DD-PBE0 on HSE06 geometries predicts that the Hf-N pair (HfZr–NO) in m-zirconium(IV) oxide (charge +2, spin 1/2, on the O site with 3 Zr at a mean 2.09 Å, about C1 symmetry, nucleus: Zr with 7 O at 2.03 to 2.29 Å, 3.12 Å from the atom with the most spin) has an e²qQ/h (⁹¹Zr) of -34.7 MHz and a net spin within the atom's Voronoi cell of 0.011 electrons.